Within r2SCAN meta-GGA, Mn<sub>8</sub>Zr<sub>3</sub>Sc [No. 8] is found to have a bare plasma frequency ω<sub>pl</sub> of 2.04 eV, an rms band velocity at the Fermi level of 1.97 ×10⁵ m/s, an interconnect figure of merit ρλ of 24.9 ×10⁻¹⁶ Ω m², an ω<sub>p</sub>,min of 1.68 eV, a largest principal value of ω<sub>p</sub> of 2.38 eV and a product of bulk resistivity and mean free path (ρ<sub>0λ</sub>) along the optimal axis of 19.0 ×10⁻¹⁶ Ω m².
Within r2SCAN meta-GGA, TiCrB4 [P6/mmm] is found to have a bare plasma frequency ω<sub>pl</sub> of 3.69 eV, an rms band velocity at the Fermi level of 3.87 ×10⁵ m/s, an interconnect figure of merit ρλ of 15.0 ×10⁻¹⁶ Ω m², an ω<sub>p</sub>,min of 3.61 eV, a largest principal value of ω<sub>p</sub> of 3.84 eV and a product of bulk resistivity and mean free path (ρ<sub>0λ</sub>) along the optimal axis of 13.3 ×10⁻¹⁶ Ω m².
GaCuTiSc [No. 216] was studied in r2SCAN meta-GGA, where its bare plasma frequency ω<sub>pl</sub> equals 1.51 eV, its rms band velocity at the Fermi level equals 2.41 ×10⁵ m/s and its interconnect figure of merit ρλ equals 57.0 ×10⁻¹⁶ Ω m².
Mo6ZnSi [Pm-3] was studied in r2SCAN meta-GGA, where its bare plasma frequency ω<sub>pl</sub> equals 4.48 eV, its rms band velocity at the Fermi level equals 5.29 ×10⁵ m/s and its interconnect figure of merit ρλ equals 13.2 ×10⁻¹⁶ Ω m².
Pd<sub>7</sub>Mg<sub>2</sub>Sb<sub>2</sub> [No. 44] was studied in r2SCAN meta-GGA, where its bare plasma frequency ω<sub>pl</sub> equals 4.46 eV, its rms band velocity at the Fermi level equals 6.14 ×10⁵ m/s, its interconnect figure of merit ρλ equals 15.6 ×10⁻¹⁶ Ω m², its ω<sub>p</sub>,min equals 3.86 eV, its largest principal value of ω<sub>p</sub> equals 4.82 eV and its product of bulk resistivity and mean free path (ρ<sub>0λ</sub>) along the optimal axis equals 13.1 ×10⁻¹⁶ Ω m².
Au<sub>5</sub>CuPd [No. 65] was studied in r2SCAN meta-GGA, where its bare plasma frequency ω<sub>pl</sub> equals 6.70 eV, its rms band velocity at the Fermi level equals 10.2 ×10⁵ m/s, its interconnect figure of merit ρλ equals 11.6 ×10⁻¹⁶ Ω m², its ω<sub>p</sub>,min equals 6.17 eV, its largest principal value of ω<sub>p</sub> equals 7.29 eV and its product of bulk resistivity and mean free path (ρ<sub>0λ</sub>) along the optimal axis equals 10.3 ×10⁻¹⁶ Ω m².
Within r2SCAN meta-GGA, AuAg<sub>3</sub>Pt<sub>3</sub> [No. 176] is found to have a bare plasma frequency ω<sub>pl</sub> of 4.34 eV, an rms band velocity at the Fermi level of 5.42 ×10⁵ m/s, an interconnect figure of merit ρλ of 15.3 ×10⁻¹⁶ Ω m², an ω<sub>p</sub>,min of 3.93 eV, a largest principal value of ω<sub>p</sub> of 5.05 eV and a product of bulk resistivity and mean free path (ρ<sub>0λ</sub>) along the optimal axis of 10.4 ×10⁻¹⁶ Ω m².
Al<sub>2</sub>CuLa<sub>8</sub> [No. 12] was studied in r2SCAN meta-GGA, where its bare plasma frequency ω<sub>pl</sub> equals 2.12 eV, its rms band velocity at the Fermi level equals 2.51 ×10⁵ m/s, its interconnect figure of merit ρλ equals 29.7 ×10⁻¹⁶ Ω m², its ω<sub>p</sub>,min equals 1.91 eV, its largest principal value of ω<sub>p</sub> equals 2.37 eV and its product of bulk resistivity and mean free path (ρ<sub>0λ</sub>) along the optimal axis equals 25.4 ×10⁻¹⁶ Ω m².
Within r2SCAN meta-GGA, InTaRh<sub>2</sub> [No. 139] is found to have a bare plasma frequency ω<sub>pl</sub> of 2.82 eV, an rms band velocity at the Fermi level of 3.28 ×10⁵ m/s, an interconnect figure of merit ρλ of 25.4 ×10⁻¹⁶ Ω m², an ω<sub>p</sub>,min of 2.08 eV, a largest principal value of ω<sub>p</sub> of 3.91 eV and a product of bulk resistivity and mean free path (ρ<sub>0λ</sub>) along the optimal axis of 15.9 ×10⁻¹⁶ Ω m².
Within r2SCAN meta-GGA, ZrPtZn2 [Cmcm] is found to have a bare plasma frequency ω<sub>pl</sub> of 4.00 eV, an rms band velocity at the Fermi level of 4.20 ×10⁵ m/s, an interconnect figure of merit ρλ of 14.2 ×10⁻¹⁶ Ω m², an ω<sub>p</sub>,min of 3.73 eV, a largest principal value of ω<sub>p</sub> of 4.23 eV and a product of bulk resistivity and mean free path (ρ<sub>0λ</sub>) along the optimal axis of 12.4 ×10⁻¹⁶ Ω m².
Within r2SCAN meta-GGA, PbV4Se8 [C2/m] is found to have a bare plasma frequency ω<sub>pl</sub> of 0.49 eV, an rms band velocity at the Fermi level of 0.76 ×10⁵ m/s, an interconnect figure of merit ρλ of 173 ×10⁻¹⁶ Ω m², an ω<sub>p</sub>,min of 0.24 eV, a largest principal value of ω<sub>p</sub> of 0.59 eV and a product of bulk resistivity and mean free path (ρ<sub>0λ</sub>) along the optimal axis of 123 ×10⁻¹⁶ Ω m².
Within r2SCAN meta-GGA, OsRhYb<sub>2</sub>O<sub>6</sub> [No. 12] is found to have a bare plasma frequency ω<sub>pl</sub> of 0.70 eV, an rms band velocity at the Fermi level of 0.45 ×10⁵ m/s, an interconnect figure of merit ρλ of 55.6 ×10⁻¹⁶ Ω m², an ω<sub>p</sub>,min of 0.47 eV, a largest principal value of ω<sub>p</sub> of 0.87 eV and a product of bulk resistivity and mean free path (ρ<sub>0λ</sub>) along the optimal axis of 36.1 ×10⁻¹⁶ Ω m².
AuRuNb<sub>2</sub> [No. 139] was studied in r2SCAN meta-GGA, where its bare plasma frequency ω<sub>pl</sub> equals 6.20 eV, its rms band velocity at the Fermi level equals 5.58 ×10⁵ m/s, its interconnect figure of merit ρλ equals 7.80 ×10⁻¹⁶ Ω m², its ω<sub>p</sub>,min equals 5.76 eV, its largest principal value of ω<sub>p</sub> equals 6.41 eV and its product of bulk resistivity and mean free path (ρ<sub>0λ</sub>) along the optimal axis equals 7.22 ×10⁻¹⁶ Ω m².
Within r2SCAN meta-GGA, Pd<sub>6</sub>Fe<sub>2</sub>Ti [No. 69] is found to have a bare plasma frequency ω<sub>pl</sub> of 4.10 eV, an rms band velocity at the Fermi level of 4.51 ×10⁵ m/s, an interconnect figure of merit ρλ of 15.2 ×10⁻¹⁶ Ω m², an ω<sub>p</sub>,min of 3.83 eV, a largest principal value of ω<sub>p</sub> of 4.52 eV and a product of bulk resistivity and mean free path (ρ<sub>0λ</sub>) along the optimal axis of 12.9 ×10⁻¹⁶ Ω m².
Within r2SCAN meta-GGA, Zn<sub>10</sub>Ag<sub>2</sub>Sc [No. 69] is found to have a bare plasma frequency ω<sub>pl</sub> of 5.73 eV, an rms band velocity at the Fermi level of 7.22 ×10⁵ m/s, an interconnect figure of merit ρλ of 11.7 ×10⁻¹⁶ Ω m², an ω<sub>p</sub>,min of 5.49 eV, a largest principal value of ω<sub>p</sub> of 6.11 eV and a product of bulk resistivity and mean free path (ρ<sub>0λ</sub>) along the optimal axis of 11.3 ×10⁻¹⁶ Ω m².
AlCuMg [No. 74] was studied in r2SCAN meta-GGA, where its bare plasma frequency ω<sub>pl</sub> equals 5.49 eV, its rms band velocity at the Fermi level equals 9.51 ×10⁵ m/s, its interconnect figure of merit ρλ equals 16.3 ×10⁻¹⁶ Ω m², its ω<sub>p</sub>,min equals 5.41 eV, its largest principal value of ω<sub>p</sub> equals 5.59 eV and its product of bulk resistivity and mean free path (ρ<sub>0λ</sub>) along the optimal axis equals 15.8 ×10⁻¹⁶ Ω m².
ZnAg<sub>5</sub>Ca<sub>6</sub> [No. 65] was studied in r2SCAN meta-GGA, where its bare plasma frequency ω<sub>pl</sub> equals 5.67 eV, its rms band velocity at the Fermi level equals 6.35 ×10⁵ m/s, its interconnect figure of merit ρλ equals 10.8 ×10⁻¹⁶ Ω m², its ω<sub>p</sub>,min equals 5.56 eV, its largest principal value of ω<sub>p</sub> equals 5.75 eV and its product of bulk resistivity and mean free path (ρ<sub>0λ</sub>) along the optimal axis equals 10.4 ×10⁻¹⁶ Ω m².
Rh3Te4 [C2/m] was studied in r2SCAN meta-GGA, where its bare plasma frequency ω<sub>pl</sub> equals 3.53 eV, its rms band velocity at the Fermi level equals 5.08 ×10⁵ m/s, its interconnect figure of merit ρλ equals 21.6 ×10⁻¹⁶ Ω m², its ω<sub>p</sub>,min equals 3.02 eV, its largest principal value of ω<sub>p</sub> equals 3.87 eV and its product of bulk resistivity and mean free path (ρ<sub>0λ</sub>) along the optimal axis equals 18.1 ×10⁻¹⁶ Ω m².
Within r2SCAN meta-GGA, NiYb<sub>3</sub> [No. 62] is found to have a bare plasma frequency ω<sub>pl</sub> of 1.61 eV, an rms band velocity at the Fermi level of 1.79 ×10⁵ m/s, an interconnect figure of merit ρλ of 36.6 ×10⁻¹⁶ Ω m², an ω<sub>p</sub>,min of 1.32 eV, a largest principal value of ω<sub>p</sub> of 1.84 eV and a product of bulk resistivity and mean free path (ρ<sub>0λ</sub>) along the optimal axis of 29.9 ×10⁻¹⁶ Ω m².
Within r2SCAN meta-GGA, AuNb<sub>2</sub>Ta<sub>6</sub> [No. 12] is found to have a bare plasma frequency ω<sub>pl</sub> of 3.56 eV, an rms band velocity at the Fermi level of 3.39 ×10⁵ m/s, an interconnect figure of merit ρλ of 14.4 ×10⁻¹⁶ Ω m², an ω<sub>p</sub>,min of 3.30 eV, a largest principal value of ω<sub>p</sub> of 3.91 eV and a product of bulk resistivity and mean free path (ρ<sub>0λ</sub>) along the optimal axis of 12.4 ×10⁻¹⁶ Ω m².
Within r2SCAN meta-GGA, Au<sub>3</sub>Rh<sub>3</sub>Sc<sub>2</sub> [No. 47] is found to have a bare plasma frequency ω<sub>pl</sub> of 3.90 eV, an rms band velocity at the Fermi level of 3.26 ×10⁵ m/s, an interconnect figure of merit ρλ of 12.0 ×10⁻¹⁶ Ω m², an ω<sub>p</sub>,min of 3.42 eV, a largest principal value of ω<sub>p</sub> of 4.44 eV and a product of bulk resistivity and mean free path (ρ<sub>0λ</sub>) along the optimal axis of 9.55 ×10⁻¹⁶ Ω m².
GaPd<sub>3</sub>Ba<sub>3</sub> [No. 12] was studied in r2SCAN meta-GGA, where its bare plasma frequency ω<sub>pl</sub> equals 2.27 eV, its rms band velocity at the Fermi level equals 3.70 ×10⁵ m/s, its interconnect figure of merit ρλ equals 38.1 ×10⁻¹⁶ Ω m², its ω<sub>p</sub>,min equals 1.73 eV, its largest principal value of ω<sub>p</sub> equals 2.83 eV and its product of bulk resistivity and mean free path (ρ<sub>0λ</sub>) along the optimal axis equals 26.4 ×10⁻¹⁶ Ω m².
Within r²SCAN+rVV10, PaHBr<sub>2</sub> [No. 160] is found to have a bare plasma frequency ω<sub>pl</sub> of 0.30 eV, an rms band velocity at the Fermi level of 1.36 ×10⁵ m/s, an interconnect figure of merit ρλ of 795 ×10⁻¹⁶ Ω m², an ω<sub>p</sub>,min of 0.02 eV, a largest principal value of ω<sub>p</sub> of 0.37 eV and a product of bulk resistivity and mean free path (ρ<sub>0λ</sub>) along the optimal axis of 531 ×10⁻¹⁶ Ω m².
GaBiSbO<sub>6</sub> [No. 163] was studied in r2SCAN meta-GGA, where its bare plasma frequency ω<sub>pl</sub> equals 2.65 eV, its rms band velocity at the Fermi level equals 3.76 ×10⁵ m/s, its interconnect figure of merit ρλ equals 27.9 ×10⁻¹⁶ Ω m², its ω<sub>p</sub>,min equals 2.40 eV, its largest principal value of ω<sub>p</sub> equals 3.10 eV and its product of bulk resistivity and mean free path (ρ<sub>0λ</sub>) along the optimal axis equals 21.5 ×10⁻¹⁶ Ω m².
PtCa<sub>6</sub>Te<sub>2</sub> [No. 189] was studied in r²SCAN+rVV10, where its bare plasma frequency ω<sub>pl</sub> equals 0.97 eV, its rms band velocity at the Fermi level equals 1.53 ×10⁵ m/s, its interconnect figure of merit ρλ equals 88.2 ×10⁻¹⁶ Ω m², its ω<sub>p</sub>,min equals 0.92 eV, its largest principal value of ω<sub>p</sub> equals 0.99 eV and its product of bulk resistivity and mean free path (ρ<sub>0λ</sub>) along the optimal axis equals 83.7 ×10⁻¹⁶ Ω m².
AlZr<sub>4</sub>GeC<sub>2</sub> [No. 187] was studied in r2SCAN meta-GGA, where its bare plasma frequency ω<sub>pl</sub> equals 3.89 eV, its rms band velocity at the Fermi level equals 5.31 ×10⁵ m/s, its interconnect figure of merit ρλ equals 17.8 ×10⁻¹⁶ Ω m², its ω<sub>p</sub>,min equals 3.04 eV, its largest principal value of ω<sub>p</sub> equals 4.25 eV and its product of bulk resistivity and mean free path (ρ<sub>0λ</sub>) along the optimal axis equals 15.6 ×10⁻¹⁶ Ω m².
Within r2SCAN meta-GGA, RuMo<sub>2</sub>Si [No. 71] is found to have a bare plasma frequency ω<sub>pl</sub> of 5.74 eV, an rms band velocity at the Fermi level of 5.86 ×10⁵ m/s, an interconnect figure of merit ρλ of 9.47 ×10⁻¹⁶ Ω m², an ω<sub>p</sub>,min of 3.83 eV, a largest principal value of ω<sub>p</sub> of 6.50 eV and a product of bulk resistivity and mean free path (ρ<sub>0λ</sub>) along the optimal axis of 7.21 ×10⁻¹⁶ Ω m².
SrZn3In [I4mm] was studied in r2SCAN meta-GGA, where its bare plasma frequency ω<sub>pl</sub> equals 5.91 eV, its rms band velocity at the Fermi level equals 8.30 ×10⁵ m/s, its interconnect figure of merit ρλ equals 12.2 ×10⁻¹⁶ Ω m², its ω<sub>p</sub>,min equals 5.80 eV, its largest principal value of ω<sub>p</sub> equals 5.97 eV and its product of bulk resistivity and mean free path (ρ<sub>0λ</sub>) along the optimal axis equals 11.4 ×10⁻¹⁶ Ω m².
ZrNiGe2 [P4/nmm] was studied in r2SCAN meta-GGA, where its bare plasma frequency ω<sub>pl</sub> equals 3.86 eV, its rms band velocity at the Fermi level equals 4.11 ×10⁵ m/s, its interconnect figure of merit ρλ equals 15.0 ×10⁻¹⁶ Ω m², its ω<sub>p</sub>,min equals 3.49 eV, its largest principal value of ω<sub>p</sub> equals 4.04 eV and its product of bulk resistivity and mean free path (ρ<sub>0λ</sub>) along the optimal axis equals 13.6 ×10⁻¹⁶ Ω m².
La5BiTe5 [C2/m] was studied in r²SCAN+rVV10, where its bare plasma frequency ω<sub>pl</sub> equals 2.90 eV, its rms band velocity at the Fermi level equals 5.64 ×10⁵ m/s, its interconnect figure of merit ρλ equals 33.8 ×10⁻¹⁶ Ω m², its ω<sub>p</sub>,min equals 2.50 eV, its largest principal value of ω<sub>p</sub> equals 3.22 eV and its product of bulk resistivity and mean free path (ρ<sub>0λ</sub>) along the optimal axis equals 28.1 ×10⁻¹⁶ Ω m².
Ni<sub>9</sub>Sc<sub>2</sub>Ba [No. 166] was studied in r2SCAN meta-GGA, where its bare plasma frequency ω<sub>pl</sub> equals 2.71 eV, its rms band velocity at the Fermi level equals 2.09 ×10⁵ m/s, its interconnect figure of merit ρλ equals 16.1 ×10⁻¹⁶ Ω m², its ω<sub>p</sub>,min equals 2.34 eV, its largest principal value of ω<sub>p</sub> equals 2.88 eV and its product of bulk resistivity and mean free path (ρ<sub>0λ</sub>) along the optimal axis equals 14.6 ×10⁻¹⁶ Ω m².
Within r2SCAN meta-GGA, Al<sub>3</sub>Zr<sub>12</sub>Mg [No. 123] is found to have a bare plasma frequency ω<sub>pl</sub> of 2.92 eV, an rms band velocity at the Fermi level of 2.85 ×10⁵ m/s, an interconnect figure of merit ρλ of 17.6 ×10⁻¹⁶ Ω m², an ω<sub>p</sub>,min of 2.90 eV, a largest principal value of ω<sub>p</sub> of 2.98 eV and a product of bulk resistivity and mean free path (ρ<sub>0λ</sub>) along the optimal axis of 17.5 ×10⁻¹⁶ Ω m².